{"compound": "Zr-Ta-V compound ZrTaV4", "space_group": "No. 216", "system": "neutral vanadium on the Ta site, supercell size: 24 atoms", "method": "r2SCAN meta-GGA", "near-Fermi-level density of states (DOS, window half-width ≈ 0.4 eV) [states/eV per atom]": 1.686}
{"compound": "BaAlGe (barium aluminum germanide)", "space_group": "No. 194", "system": "point defect Rb_Ba (site 1 of 2), 1 out of 16", "method": "optB88-vdW", "near-Fermi-level density of states (DOS, window half-width ≈ 0.4 eV) [states/eV per atom]": 0.488}
{"compound": "ZrTi3V8", "space_group": "P3m1", "system": "Mg substituting for Ti (next to 1 Ti, 12 V and 3 Zr), 1 in 9", "method": "r2SCAN+SOC", "near-Fermi-level density of states (DOS, window half-width ≈ 0.4 eV) [states/eV per atom]": 1.496}
{"compound": "Ca-La-Zn compound CaLa2Zn3", "space_group": "No. 123", "method": "HSE06 hybrid DFT", "near-Fermi-level density of states (DOS, window half-width ≈ 0.4 eV) [states/eV per atom]": 0.645}
{"compound": "V-Mo compound V3Mo5", "space_group": "No. 123", "system": "point defect W_V (site 1 of 2), 1 out of 12", "method": "r2SCAN-L", "near-Fermi-level density of states (DOS, window half-width ≈ 0.4 eV) [states/eV per atom]": 0.607}
{"compound": "WTi3Ge4Si4", "space_group": "No. 3", "method": "DFT-LDA", "near-Fermi-level density of states (DOS, window half-width ≈ 0.4 eV) [states/eV per atom]": 0.390}
{"compound": "Y-Fe-Ni compound YFe4Ni8", "space_group": "No. 12", "system": "point defect V_Ni (q = 0) (14-fold site), supercell size: 26 atoms", "method": "r2SCAN meta-GGA", "near-Fermi-level density of states (DOS, window half-width ≈ 0.4 eV) [states/eV per atom]": 0.751, "spin polarisation of the electronic states near the Fermi level [%]": -56.62, "net μ_spin per cell [Bohr magnetons]": 32.33, "highest spin magnetic moment among all atomic sites [Bohr magnetons]": 2.944}
{"compound": "Ta-V-Al compound TaVAl6", "space_group": "No. 123", "system": "point defect Ge_Al (next to 8 Al and 4 V), 16.7% Ge doping", "method": "WC", "near-Fermi-level density of states (DOS, window half-width ≈ 0.4 eV) [states/eV per atom]": 0.484}
{"compound": "Mg-Ta-Pd compound MgTaPd6", "space_group": "No. 123", "system": "point defect V_Ta (q = 0), supercell size: 32 atoms", "method": "TM", "near-Fermi-level density of states (DOS, window half-width ≈ 0.4 eV) [states/eV per atom]": 0.784}
{"compound": "SnPtGe", "space_group": "F-43m", "method": "rev-vdW-DF2", "near-Fermi-level density of states (DOS, window half-width ≈ 0.4 eV) [states/eV per atom]": 0.419}
{"compound": "RhCuAg7", "space_group": "Imm2", "method": "r2SCAN meta-GGA", "near-Fermi-level density of states (DOS, window half-width ≈ 0.4 eV) [states/eV per atom]": 0.405, "ΔE_mix vs. I4/mmm RhCu8 and I4/mmm RhAg8 [meV atom⁻¹]": 41.67}
{"compound": "antiperovskite Sc3InN", "space_group": "Pm-3m", "method": "HSE06 hybrid DFT", "near-Fermi-level density of states (DOS, window half-width ≈ 0.4 eV) [states/eV per atom]": 0.382}
{"compound": "Sc4InSnC2 (scandium indium tin carbide)", "space_group": "No. 187", "system": "point defect Nb_Sc (site 1 of 2), 1 out of 16", "method": "mBEEF", "near-Fermi-level density of states (DOS, window half-width ≈ 0.4 eV) [states/eV per atom]": 0.389}
{"compound": "Ba3CaNi", "space_group": "R-3m", "system": "Zn substituting for Ni, 1 in 7", "method": "r2SCAN meta-GGA", "near-Fermi-level density of states (DOS, window half-width ≈ 0.4 eV) [states/eV per atom]": 0.956}
{"compound": "Sr-Zn-Sn compound Sr2Zn5Sn3", "space_group": "No. 35", "method": "r2SCAN+SOC", "near-Fermi-level density of states (DOS, window half-width ≈ 0.4 eV) [states/eV per atom]": 0.254}
{"compound": "Co-Pd-Pt-Ni compound Co4Pd5PtNi2", "space_group": "No. 1", "method": "r2SCAN meta-GGA", "near-Fermi-level density of states (DOS, window half-width ≈ 0.4 eV) [states/eV per atom]": 0.860, "spin polarisation of the electronic states near the Fermi level [%]": -64.91, "highest spin magnetic moment among all atomic sites [Bohr magnetons]": 2.173, "ΔE_mix vs. Cm Co2Pd3Ni and Cm Co2Pt3Ni [meV atom⁻¹]": -0.477}
{"compound": "Ti-Ag compound Ti2Ag", "space_group": "No. 139", "method": "WC", "near-Fermi-level density of states (DOS, window half-width ≈ 0.4 eV) [states/eV per atom]": 0.827}
{"compound": "Mg-La-Zn-In compound MgLaZnIn2", "space_group": "No. 119", "method": "HSE12s", "near-Fermi-level density of states (DOS, window half-width ≈ 0.4 eV) [states/eV per atom]": 0.288}
{"compound": "fct iron platinum", "system": "point defect In_Fe, 1 out of 16", "method": "DFT (PBEsol)", "near-Fermi-level density of states (DOS, window half-width ≈ 0.4 eV) [states/eV per atom]": 0.751, "spin polarisation of the electronic states near the Fermi level [%]": -36.28, "net μ_spin per cell [Bohr magnetons]": 48.58, "highest spin magnetic moment among all atomic sites [Bohr magnetons]": 2.961}
{"compound": "Sc-Ni compound ScNi2", "space_group": "No. 227", "system": "point defect Zn_Ni, 25% Zn doping", "method": "r2SCAN meta-GGA", "near-Fermi-level density of states (DOS, window half-width ≈ 0.4 eV) [states/eV per atom]": 0.638}
{"compound": "WC-type zirconium monotelluride", "system": "point defect Pb_Zr, 1 out of 18", "method": "DFT (PBEsol)", "near-Fermi-level density of states (DOS, window half-width ≈ 0.4 eV) [states/eV per atom]": 0.347}
{"compound": "Nb-Ru-Co compound NbRuCo4", "space_group": "No. 216", "method": "HSE06 hybrid DFT", "near-Fermi-level density of states (DOS, window half-width ≈ 0.4 eV) [states/eV per atom]": 0.405, "spin polarisation of the electronic states near the Fermi level [%]": -47.54, "highest spin magnetic moment among all atomic sites [Bohr magnetons]": 2.103}
{"compound": "Sc2Zr3C4 (scandium zirconium carbide)", "space_group": "No. 12", "system": "point defect Ta_Zr (6-fold site), 1 out of 9", "method": "vdW-DF3-opt2", "near-Fermi-level density of states (DOS, window half-width ≈ 0.4 eV) [states/eV per atom]": 0.373}
{"compound": "MgYAlGe2 (magnesium yttrium aluminum germanide)", "space_group": "No. 156", "method": "HSE06 hybrid DFT", "near-Fermi-level density of states (DOS, window half-width ≈ 0.4 eV) [states/eV per atom]": 0.110}
{"compound": "SrRh2SiGe", "space_group": "I4mm", "system": "neutral Ge vacancy, 25-atom cell", "method": "r2SCAN meta-GGA", "near-Fermi-level density of states (DOS, window half-width ≈ 0.4 eV) [states/eV per atom]": 0.368}
{"compound": "Hf2BTe", "space_group": "No. 166", "system": "point defect Te_B (q = 0), supercell size: 28 atoms", "method": "DFT (PBEsol)", "near-Fermi-level density of states (DOS, window half-width ≈ 0.4 eV) [states/eV per atom]": 0.363}
{"compound": "iron disilicide", "space_group": "No. 123", "system": "point defect Li_Fe, 1 out of 8", "method": "DFT-LDA", "near-Fermi-level density of states (DOS, window half-width ≈ 0.4 eV) [states/eV per atom]": 0.368}
{"compound": "La2Ir3AgGa4", "space_group": "P-4m2", "system": "neutral La-on-Ga antisite (site 2 of 3), 30-atom cell", "method": "optB88-vdW", "near-Fermi-level density of states (DOS, window half-width ≈ 0.4 eV) [states/eV per atom]": 0.625}
{"compound": "Zr2Si", "space_group": "I4/mcm", "system": "Ru substituting for Si, 1 in 8", "method": "r2SCAN meta-GGA", "near-Fermi-level density of states (DOS, window half-width ≈ 0.4 eV) [states/eV per atom]": 0.707}
{"compound": "BiY2PS2", "space_group": "No. 115", "method": "DFT (PBEsol)", "remark": "doubtful", "near-Fermi-level density of states (DOS, window half-width ≈ 0.4 eV) [states/eV per atom]": 0.082, "ΔE_mix vs. P4/nmm YBiS and P4/nmm YPS [meV atom⁻¹]": -32.65}
{"compound": "triiron silicide", "space_group": "No. 194", "system": "point defect In_Si, 25% In doping", "method": "r2SCAN meta-GGA", "near-Fermi-level density of states (DOS, window half-width ≈ 0.4 eV) [states/eV per atom]": 0.595, "spin polarisation of the electronic states near the Fermi level [%]": -33.68, "net μ_spin per cell [Bohr magnetons]": 30.07, "highest spin magnetic moment among all atomic sites [Bohr magnetons]": 2.624}
{"compound": "Hf-Pt-Ni-Zn compound HfPtNiZn", "space_group": "No. 216", "system": "point defect Zn_Pt (q = 0), supercell size: 32 atoms", "method": "r2SCAN meta-GGA", "near-Fermi-level density of states (DOS, window half-width ≈ 0.4 eV) [states/eV per atom]": 0.533}